Calculated properties

CdTlAs3O6 (R3) was studied in r²SCAN, where its calculated band gap equals 2.9 eV. Within r²SCAN, NaLuTe₂ (R3̄m, no. 166) is found to have a calculated band gap of 1.6 eV. Within sX-LDA, ordered PdSe₀.₇₅S₁.₂₅ (P3m1, no. 156) is found to have a calculated band gap of 0.0 eV. TaNb₂As₅ (Cmc2₁, no. 36) was studied in HISS, where its calculated band gap equals 0.0 eV. Within CAM-B3LYP, Sc₂CuAgSn₂S₆ (Cm, no. 8) is found to have a calculated band gap of 3.9 eV. ordered Zn₂Sn₀.₅Ge₀.₅O₄ (F4̄3m, no. 216) was studied in TASK, where its calculated band gap equals 2.5 eV. TiMnIr₈ (P4/m, no. 83) was studied in PBEsol+DMFT, where its calculated band gap equals 0.0 eV. Within HSE, Sn₂Si₂CGe₃ (Amm2, no. 38) (ε_[001] = -1.5%, uniaxial) is found to have a calculated band gap of 0.0 eV.